Simulation summary

rVV10 predicts that Lu2S2BrI (space group Pmm2) (remark: without LO-TO splitting) has an ω_max(Γ) of 315 cm⁻¹. HSE06 hybrid DFT predicts that KSrTi2O6 (space group P4/mmm) has a computed band-gap energy of 0.00 eV. MACE-MPA-0 (machine-learned potential) predicts that HfNi5 (space group Cmmm) (remark: without LO-TO splitting) has an ω_max(Γ) of 224 cm⁻¹. MACE-MPA-0 (machine-learned potential) gives monoclinic Ag₈Au₂InSb (space group C2/m) a V/N of 19.0 Å³ per atom. DD-RSH-CAM predicts that hexagonal BaO (barium oxide) (space group P6₃/mmc) has a computed band-gap energy of 4.95 eV. Experimentally, BaO (rocksalt, Fm-3m) has a band gap of 4.0 eV. r2SCAN+D3(BJ) gives trigonal Ga₃Ge₃SSb₃Se₂ (space group P31m) a volumetric mass density of 5.074 g cm⁻³, a mean NN distance of 2.473 angstrom, an a-axis length of 6.806 angstrom, a c of 8.014 angstrom, a mean separation ⟨d⟩ between selenium and its 3 closest neighbors of 2.519 angstrom and a mean separation ⟨d⟩ between sulfur and its 3 closest neighbors of 2.397 angstrom. r2SCAN meta-GGA predicts that rhombohedral AsCdSbSn (space group R3m) (+4.5% [0001] uniaxial strain, lateral dimensions fixed) has a computed band-gap energy of 0.00 eV. N12 predicts that orthorhombic Ge₃Rh₅ (space group Cmmm) has a mean density of states in a window of roughly ±0.2 eV centred on E_F of 0.429 states/eV per atom.